First-principles data

Formula, System, Theory, Remark, (0/2-) CTL below the CBM [eV]
O interstitial in low-density amorphous InGaZnO4 (4.75 g/cm³), "at a site where it rests at charge 0 as a peroxide ion, with O bonded to Ga at 1.84 Å, and O bonded to Zn at 1.90 Å, In at 2.18 Å", HSE06, "a learned potential made the glass; not checked against measurements, and a related check on crystals missed; the RPA puts such levels lower in energy; one site in one model", 0.93